{"formula": "otherwise H-covered 3C-SiC(001)-2×1", "case": "reaction C2H5* → H* + C2H4(g) (β-hydride elimination; the group's β H atom goes to the Si atom that bore the alkyl) at the two atoms of one dimer (Si-C2H5 and Si-H), 1.52 nm² cell", "xc": "rev-vdW-DF2//r2SCAN+rVV10", "remark": "not checked against measurements; other bonds change too", "reaction energy (to the separated products) [eV]": 2.76, "reaction energy (to the adsorbed products, before desorption) [eV]": 2.57, "desorption energy of the gaseous product [eV]": 0.19}